Computed values

| Formula | Symmetry | System | Functional | A_iso(¹³C) [MHz] | ¹³C anisotropic hyperfine parameter b (A∥ = a + 2b) [MHz] | net unpaired spin inside the atomic Voronoi polyhedron [electrons] |
|---|---|---|---|---|---|---|
| 4H-SiC | P63mc | interstitial W, 4H polytype, charge +3, spin 1/2, about Cs symmetry, nucleus: C with 3 Si at 1.87 to 1.97 Å and 1 W at 1.98 Å, 1.98 Å from the atom with the most spin | DD-PBE0 on HSE06 geometries | -1.83 | 13.0 | 0.119 |